formula	space group	functional	remark	formation energy per atom [eV per atom]	experimental value
ordered Hf₀.₅Zr₀.₅RuAs	P-4m2	HSE06	-	-0.7	-
Be₃Hg₂SSe₄	R3m	PET-OMAD-S (machine-learned potential)	-	-0.5	-
Ag₃VSe₄	P-43m	r2SCAN	-	-0.4	-
Y₂Zn₂Te	P-6m2	PBEsol	-	-0.8	-
orthorhombic chromium monoboride	-	PBEsol	-	-0.6	formation enthalpy -75.3 kJ/mol (298.15 K)
AgSc₂In	P4/mmm	LDA	doubtful: it includes the strain energy of another functional's geometry	-0.4	-
Ag₂ThBr₆	P-31m	optB88-vdW	-	-1.4	-
NiPdIn₄	P4/mmm	OFR2	-	-0.3	-
Ir₄PdAuZn₆	I4/mmm	PET-MAD-S 1.6 (machine-learned potential)	-	-0.3	-
ordered Na₀.₅Li₁.₅BeTeS	Cm	HSE06	-	-1.0	-
Mo₃Cu	Pm-3n	AM05	-	0.1	-
Ag₃BiTe₄	I4/mmm	HSE06	-	0.0	-
AlGa₃N₂AsSb	Pmm2	PBEsol	-	-0.1	-
Be₄Te₃O	P-43m	MACE-MPA-0 (machine-learned potential)	-	-0.6	-
In₂AlBN₄	Amm2	PBEsol	doubtful: two programs disagree under PBEsol	-0.3	-
cubic double perovskite Sr₂MnTeO₆	-	HSE06	not the ground state	-2.2	-
HfCu	Pmma	HSE06	-	0.0	-
HfRuIrAl	F-43m	mBEEF	-	-1.1	-
Sn₄Pb	I4/m	optB88-vdW	-	0.1	-
CaGa2Bi2O7	R32	PBEsol+D3(BJ)	doubtful: it includes the strain energy of another functional's geometry	-1.8	-
ordered In₀.₅Ga₀.₅S	Pmn2₁	PET-OMat-S (machine-learned potential)	doubtful: it relaxed to a cell whose proportions differ from the given one's by over 8%	-0.5	-
YB₂C₂	I4/mcm	rev-vdW-DF2	-	-0.5	-
Ti₄Al₃	P6/mmm	PET-MAD-S 1.6 (machine-learned potential)	-	-0.4	-
SrCaCuGa	Amm2	LDA	-	-0.2	-